First-principles data

Q: What does r2SCAN give for tetragonal MgAg2SnSe4 (magnesium silver tin selenide) (I-42m, No. 121)?
A: The theoretical largest eigenvalue gap in the neighborhood of the Fermi level is 0.468 eV and the theoretical energy gap between occupied and unoccupied states is 0.468 eV.

Q: What does DD-r2SCANH give for a neutral N vacancy (site 2 of 3) in Mg3MoN4 (C2/m) (48-atom cell) (remark: doubtful)?
A: The theoretical largest eigenvalue gap in the neighborhood of the Fermi level is 1.893 eV.

Task: estimate the LDA result for Bi replacing Ge in tetragonal GeO2 (1/8 substitution) (remark: doubtful).
Answer: theoretical largest eigenvalue gap in the neighborhood of the Fermi level 0.299 eV
Experimentally, undoped GeO2 (rutile, P42/mnm) has an optical gap of 5.35 eV (direct-allowed transition).

Task: estimate the HSE06 result for neutral Se on the Te site (next to 4 Cd) in monoclinic Cd5HgSe4Te2 (Cm, No. 8) (36-atom host supercell).
Answer: theoretical largest eigenvalue gap in the neighborhood of the Fermi level 0.972 eV and theoretical energy gap between occupied and unoccupied states 0.972 eV

Task: estimate the HISS result for a freestanding sheet of UO2F2.
Answer: theoretical largest eigenvalue gap in the neighborhood of the Fermi level 6.451 eV and theoretical energy gap between occupied and unoccupied states 6.451 eV

Task: estimate the LDA result for a neutral vacant S site (site 1 of 2) in monoclinic K2CdSnS4 (potassium cadmium tin sulfide) (C2, No. 5) (32-atom host supercell).
Answer: theoretical largest eigenvalue gap in the neighborhood of the Fermi level 1.737 eV and theoretical energy gap between occupied and unoccupied states 1.737 eV
When undoped K2CdSnS4 (monoclinic) is measured, the band gap is 2.2 eV.

Q: What does HSE06 give for Sn replacing Sb in cubic Nb3Sb2Te5 (I-43m, No. 217) (1/8 substitution)?
A: The theoretical largest eigenvalue gap in the neighborhood of the Fermi level is 0.850 eV, the theoretical energy gap between occupied and unoccupied states is 0.067 eV, the total spin moment m_s of the cell is 1 Bohr magnetons and the largest atomic spin magnetic moment is 0.188 Bohr magnetons.

Q: What does DD-RSH-CAM give for a neutral Ar interstitial in hexagonal RaThN2 (radium thorium nitride) (P6_3/mmc, No. 194) (32-atom host supercell)?
A: The theoretical largest eigenvalue gap in the neighborhood of the Fermi level is 1.610 eV and the theoretical energy gap between occupied and unoccupied states is 1.610 eV.

Task: estimate the r2SCAN+D3(BJ) result for In3Ga4P7 (R3m).
Answer: theoretical largest eigenvalue gap in the neighborhood of the Fermi level 1.149 eV and theoretical energy gap between occupied and unoccupied states 1.149 eV

Task: estimate the TASK result for monoclinic AsSe2 (C2/m, No. 12).
Answer: theoretical largest eigenvalue gap in the neighborhood of the Fermi level 1.144 eV and theoretical energy gap between occupied and unoccupied states 1.144 eV

Q: What does mBEEF give for neutral P on the Sb site in orthorhombic Ga3AlP3Sb (Pmm2, No. 25) (32-atom host supercell)?
A: The theoretical largest eigenvalue gap in the neighborhood of the Fermi level is 1.103 eV and the theoretical energy gap between occupied and unoccupied states is 1.103 eV.

Task: estimate the PBEsol0 result for a neutral vacant Cs site in cubic Cs2UBr6 (cesium uranium bromide) (Fm-3m, No. 225) (36-atom host supercell) (remark: doubtful).
Answer: theoretical largest eigenvalue gap in the neighborhood of the Fermi level 1.724 eV